Calculated properties

We ran r²SCAN on jeppeite (K2Ti6O13) (C2/m) and found that its computed direct band gap is 3.37 eV. As measured, it has a band gap of 3.5 eV (powder).

When tetragonal Ag2CaO4 (I4_1/a) is calculated with HSE, the computed direct band gap is 2.64 eV and the computed band-gap energy (incl. SOC) is 2.50 eV.

We ran HSE on Zr2Se3S (Pm) and found that its computed direct band gap is 1.32 eV.

We ran HSE on tetragonal SnBe2SiP4 (I-4) and found that its computed direct band gap is 1.92 eV.

We ran HSE on orthorhombic La4O4TeS2 (Amm2) and found that its computed direct band gap is 2.50 eV.

We ran HSE on Nd2O2(CO3) (Cmcm) (remark: 4f levels left out) and found that its computed direct band gap is 5.54 eV.

When Ag2BeSiTe4 (I-42m) is calculated with HSE, the computed direct band gap is 0.92 eV.

When tetragonal ZnKP (P4/nmm) is calculated with r²SCAN, the computed direct band gap is 0.66 eV.

We ran HSEsol on monoclinic SnMg3Cs2P4 (Cm) and found that its computed direct band gap is 0.77 eV, its computed band-gap energy (incl. SOC) is 0.76 eV, its mass density is 3.55 g/cc and its ΔE vs. competing phases is 13 meV atom⁻¹.

When monoclinic Ca2Ge2As3P (C2) is calculated with HSE, the computed direct band gap is 1.68 eV.

When orthorhombic AlMg2CuSe4 (Pmn2_1) is calculated with HSE, the computed direct band gap is 2.83 eV and the computed band-gap energy (incl. SOC) is 2.77 eV.

When NaBaSbS3 (P21/c) is calculated with HSE, the computed direct band gap is 2.77 eV and the computed band-gap energy (incl. SOC) is 2.72 eV.

When monoclinic Rb2SiS3 (C2/m) is calculated with HSE, the computed direct band gap is 4.00 eV.

When tetragonal SnMg2GeP4 (I-4) is calculated with HSE, the computed direct band gap is 2.24 eV.

We ran HSE on ErBi2O4I (P4/mmm) (remark: 4f levels left out) and found that its computed direct band gap is 2.86 eV.

We ran HSE on hexagonal LaSiO3F (P-62c) and found that its computed direct band gap is 7.44 eV.

When SrZrSe3 (Pnma) is calculated with HSE, the computed direct band gap is 0.83 eV.

When FeSbSe (P21/c) is calculated with HSE, the computed direct band gap is 1.45 eV.

When Ca3TeO6 (P21/c) is calculated with HSE, the computed direct band gap is 5.74 eV and the computed band-gap energy (incl. SOC) is 5.46 eV.

When orthorhombic IrBa2O5 (Pnma) is calculated with HSE, the computed direct band gap is 2.08 eV.

When monoclinic SrZn2As2O8 (P2_1/c) is calculated with HSE, the computed direct band gap is 5.10 eV, the mass density is 4.18 g/cc and the ΔE vs. competing phases is -36 meV atom⁻¹.

We ran HSEsol on CdInSbTe (Pmm2) and found that its computed direct band gap is 0.58 eV, its computed band-gap energy (incl. SOC) is 0.42 eV, its mass density is 5.79 g/cc and its ΔE vs. competing phases is 61 meV atom⁻¹.

When In2AlP3 (I-4m2) is calculated with HSE, the computed direct band gap is 2.12 eV, the computed band-gap energy (incl. SOC) is 2.08 eV, the mass density is 4.06 g/cc and the ΔE vs. competing phases is 16 meV atom⁻¹.

We ran HSE on Cd2FeSbO6 (R3) and found that its computed direct band gap is 2.87 eV and its computed band-gap energy (incl. SOC) is 2.87 eV.